First-principles data

compound & system & method & Zr 4d character of the orbital vacated on vertical ionization [%] & Zr 5s character of the orbital vacated on vertical ionization [%] & root-mean-square orbital radius r$_{rms}$ of the electron removed by vertical ionization [angstrom] \\
\hline
gaseous ZrCl2(NH2) & name: amidodichlorozirconium & ωB97M-V//ωB97X-D3(BJ) & 69 & 26 & 1.6 \\